bare ruthenium(0001), bis(cyclopentadienyl)ruthenium adsorbed on a full inhibitor layer of butylphosphonic acid (bound by BuPO3H2 → PC4H10O3* + ½ H2; 5.7 per nm²), less one molecule per cell,, 1.57 nm² supercell, gas pressure 10 Pa / transition-state theory on r²SCAN+rVV10 (remark: not checked against measurements; the reference layer relaxed to a lower form; with estimated vibrations) / log10 of the equilibrium fractional coverage by the intact molecule at 250 °C, ignoring reactions -8.1
Al(N(CH3)2)3 adsorbed on Al-terminated θ-CuAl2(001) / detailed balance with unit sticking on RPBE//rev-vdW-DF2 (remark: the same calculation in rev-vdW-DF2 missed its lab check on binding energies) / log10 of the rate constant for desorption in s⁻¹ at 200 °C 8.6 / log10 of the rate constant for desorption in s⁻¹ at 300 °C 10.4 / log10 of the rate constant for desorption in s⁻¹ at 400 °C 11.7
Mg-substituted wurtzite ZnO (66.7% cation-site substitution), (0001) layer under equibiaxial strain of -2%, one Mg32Zn16O48 special quasi-random cell, domain-wall-free polarity inversion through the h-BN-like layered structure / r²SCAN+rVV10 (remark: not checked against measurements) / energy barrier for polarization reversal 270.7 meV per formula unit / reaction energy of polarization switching, E_final − E_initial, without dopant rearrangement -0.2 meV per formula unit
reaction of TaF5 with Si2Cl6 to form Ta(SiCl3)F4 and SiCl3F in the gas phase / r²SCAN-D4//ωB97X-D3(BJ) (remark: not checked against measurements) / enthalpy change of the reaction at 298 K 39.0 kJ mol⁻¹
non-crystalline InGaZnO4, Ga atom (with a share of the trapped electrons; neighbours O at 1.89, 1.92, 1.95 and 1.96 Å; nearest metal In at 2.62 Å; 1.95 Å from the defect) at an O vacancy (charge 0; the missing O was bonded to 2 In and 2 Ga; nearest metals In at 1.6 Å, Ga at 2.0 Å, Ga at 2.4 Å, In at 2.6 Å and Zn at 2.9 Å) / LAK ΔSCF on r²SCAN geometries (remark: not checked against measurements; a learned potential made the glass) / Ga 2p chemical shift in binding energy, referenced to the average of all Ga sites in the defect-free film -0.23 eV
aqueous cleavage of the Si-Ge bond of Si(OSiH3)3-GeH3 (a cluster model of SiGe under its native oxide) by F⁻, associative pathway, 3 additional explicit waters, etchant concentration 1 mol/L / ωB97M-V/SMD//B3LYP-D4 (remark: this method missed its lab check) / ΔE_elec of the reactant complex vs. separated reactants -31.8 kJ mol⁻¹ / electronic energy of transition state 1 (silicon–fluorine bond formation) referenced to the infinitely separated reactants -40.3 kJ mol⁻¹ / first-intermediate (adduct) electronic energy relative to the free reactants -60.0 kJ mol⁻¹ / electronic energy ΔE of the second TS (rupture of the Si–Ge bond) measured from the separated reactants -32.6 kJ mol⁻¹ / E_elec rel. to isolated reactants (2nd intermediate, bond broken, new group on centre) -53.1 kJ mol⁻¹ / electronic energy of TS3 (Si–O bond formation) relative to separated reactants -40.4 kJ mol⁻¹
α-quartz SiO2 [P3221], Hg-on-Si substitution, total magnetic moment 1 μB for q = -1 and 0 μB for q = -2, metastable configuration at q = -1 / HSE06 / (-1/-2) double acceptor level above the valence band 3.68 eV / (-1/-2) double acceptor level below the conduction band 4.14 eV
the gas-phase dissociative ionization e⁻ + RhOI → RhO + I⁺ + 2 e⁻ / ωB97M-V//ωB97X-D3(BJ) (remark: not checked against measurements; includes a large, rough spin-orbit shift) / 0 K thermochemical limit for the reaction 12.44 eV
amorphous In-Ga-Zn oxide (In:Ga:Zn = 10:1:1), O atom (bonded to 3 In and 1 Zn; 1.89 Å from the defect) at interstitial H (charge -1; as a hydroxyl; nearest metals Zn at 2.3 Å, Ga at 2.4 Å, In at 2.6 Å, In at 2.6 Å and In at 2.9 Å) / LAK on r²SCAN geometries (remark: such values missed their lab check; a learned potential made the glass; it may ionize in a larger cell; metals trap two of the electrons, and in HSE06 such forms are almost never as stable as charge +1; includes a lasting rearrangement of the glass) / C_Q(¹⁷O) 1.46 MHz
the gas-phase reaction Mo(CH2CHCH2)4 → Mo(CH2CHCH2)2(CH2CHCH) + CH3CHCH2 / r²SCAN+rVV10//PBE0-D3(BJ) (remark: the same calculation in ωB97M-V missed its lab check on main-group barriers) / single-step activation enthalpy at 298 K 220.4 kJ mol⁻¹
Ir(CH2CHCH2)* fragmentation yielding Ir* and CH2CHCH2* on IrSi(011) with Si as the terminating layer (crystal axes b < a < c) / RPBE//rev-vdW-DF2 (remark: the surface itself rearranges; the barrier may be far too high, as the path may not begin at the reactant's lowest pose) / Ea from the adsorbed reactant 1.45 eV
monoclinic HfO2 [P21/c], interstitial O next to interstitial O, charge -1, spin 1/2, about C1 symmetry, nucleus: O with 3 Hf at 2.03 to 2.11 Å and 1 O at 2.27 Å, 2.27 Å from the atom with the most spin / HSE06 (remark: this charge is never the stable one) / ¹⁷O A-tensor eigenvalue of smallest magnitude 1.54 MHz / ¹⁷O HFC principal value Aii (second largest in magnitude) 1.89 MHz / ¹⁷O A-tensor eigenvalue of largest magnitude -11.4 MHz / core spin-polarisation contribution to A_iso(¹⁷O) 3.44 MHz
clean Si0.5Ge0.5(001) 2x1, reaction BH3(g) → BH2* + H* (dissociative adsorption) at the two atoms of one dimer (bare Si and bare Si), cell cross-section 2.46 nm² parallel to the surface / RPBE//r²SCAN+rVV10 (remark: r2SCAN+rVV10 missed its lab check on barriers; one random arrangement of the alloy) / activation energy with respect to the adsorbed reactant 0.10 eV / TS energy vs. separated reactants -1.49 eV / reverse reaction barrier 0.03 eV
dissociative ionization of gaseous TiH4 by electron impact to give rearranged TiH3⁺, neutral H and 2 outgoing electrons / CCSD(T)//ωB97X-D3(BJ) (remark: not checked against measurements) / 0 K thermochemical limit for the reaction 9.62 eV
reaction Rh(chd)* → Rh* + chd* on Rh(111), chd: 1,3-cyclohexadiene / r²SCAN+rVV10//rev-vdW-DF2 (remark: the same calculation in rev-vdW-DF2 missed its lab check; DFT didn't follow the whole path; the slab's lower magnetic state isn't used) / Ea from the adsorbed reactant 0.73 eV
gaseous tetrakis(dimethylamido)molybdenum (Mo(NMe2)4), Mo atom (bonded to 4 N), isolated molecule / PBEsol ΔSCF on r²SCAN+rVV10 geometries (remark: its lab check passed, but lacked some of these elements; less sure for a transition metal in a compound) / core-level Mo 3d5/2 binding-energy shift (relative to Mo bonded to 6 C in gaseous hexacarbonylmolybdenum) -1.52 eV
Ti(HN(CH3)2)(N(CH3)2)(NH2)Cp adsorbed on N/Ti-terminated TiN(100) / r²SCAN+rVV10//rev-vdW-DF2 (remark: the same calculation in rev-vdW-DF2 missed its lab check) / ΔE_form (ref. Ti(s), CH4(g), NH3(g), H2(g)) 6.42 eV
a-In-Ga-O (cation ratio In:Ga = 2:1), Ga atom (bonded to 5 O; 2.42 Å from the defect) at interstitial H (charge -1; as a hydroxyl; nearest metals Ga at 2.4 Å, In at 2.6 Å, In at 2.6 Å, Ga at 2.8 Å and In at 2.9 Å) / HSE06 on r²SCAN geometries (remark: such values missed their lab check; a learned potential made the glass; metals trap two of the electrons, and in HSE06 such forms are almost never as stable as charge +1) / C_Q(⁷¹Ga) -5.9 MHz
pristine rutile SnO2(110) after adsorption of 4.7 HCl/nm², reaction HCl(g) → HCl(surface, split or whole), simulation cell with a 1.29 nm² cross-section parallel to the surface / HSE06//r²SCAN+rVV10 (remark: not checked against measurements; sensitive to the slab's thickness) / mean energy change of the reaction on going from zero to this coverage -1.81 eV / mean reaction energy between 3.1 nm⁻² and this coverage -1.38 eV
monoclinic (P21/c) Hf0.5Zr0.5O2 with Sc on 6.25% of the cation sites and compensating vacancies on 1.56% of the O sites, clamped to the polar phase's (001) plane at -1% biaxial strain, in its own lowest orientation, one quasi-random Hf15Zr15Sc2O63 cell / HSE06 on r²SCAN+rVV10 geometries (remark: not checked against measurements) / highest occupied energy level vs. that of the ferroelectric Pca2_1 film, aligned on the anions -0.11 eV / ΔEC relative to the polar Pca21 film (aligned at the anions) 0.00 eV
pristine rutile TiO2(110) after adsorption of 5.2 HCl/nm², removal of one surface atom as H2O(g), simulation cell with a 1.15 nm² cross-section parallel to the surface / HSE06//r²SCAN+rVV10 (remark: not checked against measurements; a rebuilt layer, which a real surface needn't reach; an upper bound; sensitive to the slab's thickness) / ΔE_removal at the most favorable site found, with any ligands drawn from the surface 0.93 eV
dual cation-doped m-HfO2 (P21/c) with Gd on 3.12% and Sc on 3.12% of cation sites and charge-compensating vacancies on 1.56% of O sites, fully relaxed, single Hf30GdScO63 SQS / HSE06 on r²SCAN+rVV10 geometries (remark: not checked against measurements; 4f levels left out) / offset of the highest occupied level from that of the polar Pca2_1 phase, aligned at the anions 0.00 eV / conduction band minimum relative to that of the polar Pca21 phase (aligned at the anions) 0.18 eV
Al-doped rutile TiO2 with 2 Al replacing Ti and 1 O vacancy per 16 formula units, lowest-energy config. found, (101) film strained to match RuO2, s.g. P1, ideal rutile axes, monodomain, 0 K, const. strain / LDA (remark: the same calculation in r2SCAN+rVV10 missed its lab check; the rutile cell can't hold a distortion that may lower it; functionals disagree over twofold along one direction; for one orientation of the dopants; the cell is polar, so this may be a frozen ferroelectric's response; undoped rutile TiO2 comes out much too soft) / isotropic average of the static dielectric tensor 138 / static relative permittivity along the film normal 231 / static κ along the a axis 74.9 / static κ along the b axis 63.7 / static permittivity εc 277
gaseous BH(OtBu)⁻, singlet, anion of: (tert-butoxo)hydridoboron / ωB97X-D3(BJ) / central atom–ligand distance d(B–H) 1.251 Å / R_B–O 1.411 Å / bond angle ∠(H–B–O) 102 °